| Compound | Space group | System | Theory | Remark | Calculated bandgap energy [eV] | experiment |
|---|---|---|---|---|---|---|
| KLiZnTe2 | I-4m2 | - | HSE06 | - | 2.36 | - |
| RbLi₂YCl₆ | No. 148 | - | optB86b-vdW | - | 5.27 | - |
| TaSn₃S₆Se₂ | No. 6 | - | HSE06+D3(BJ) | - | 0.00 | - |
| Sc2Se | P63/mmc | (10-11) surface, 8.9 Å film | PBEsol | - | 0.00 | - |
| Ba2ZnAl2 | Immm | (010) surface, 10.3 Å film | HISS+SOC | - | 0.00 | - |
| SnAs (1 0 0) | No. 107 | 9.9 Å film | HSE06 | - | 0.00 | - |
| CaCuO2 | Cmmm | (110) surface, 18.9 Å film | HSE06 | - | 0.00 | bulk CaCuO2 (P4/mmm): band gap 1.5 eV |
| BaRh₂Ge₂ (1 0 1) | No. 139 | 7.9 Å film | LDA | - | 0.00 | - |
| MnFe3PtNi3 | Cm | - | HSE06 | not the ground state | 0.00 | - |
| CaAg₄ZnGa₂ (101̄0) | No. 166 | 5.1 Å film | PBEsol | - | 0.00 | - |
| Ga₆Sn (1 0 1) | No. 125 | 4.7 Å film | HSE06 | - | 0.00 | - |
| NbNi₄ (0 0 1) | No. 74 | 12.2 Å film | HSE06 | - | 0.00 | - |